DFT results

1. interstitial-site S at the 70° asymmetric boundary joining (10 6̄ 4̄ 1) and (8 6̄ 2̄ 9̄) grain surfaces in Ru (hcp), site ranked 69 of 76 from the most stable by a learned potential, 0.99 solute atoms per nm²: r²SCAN (remark: not checked against measurements) energy change on moving the solute from its most stable site in bulk Ru to this site (negative if bound) 0.04 eV